Zr2Fe2AsI (R3m, rhombohedral), under +3.6% shear between [1-100] and [0001] by GW (G0W0 from PBE) => calculated E_gap 0.23 eV
Li2SbNbO6 (R-3, rhombohedral), +1% [11-20] uniaxial strain by HSE06@PBE => calculated E_gap 4.71 eV
Ga3O4 (Fd-3m, cubic) by HSE06 => calculated E_gap 0.00 eV
Ca2In2O5 (Ima2, orthorhombic), at the lattice parameters of Sr2In2O5 by HSE06@PBE (remark: doubtful: the cells may differ in a second way, such as a distortion that only some of them made, so their differences needn't come from the stated change) => calculated E_gap 2.10 eV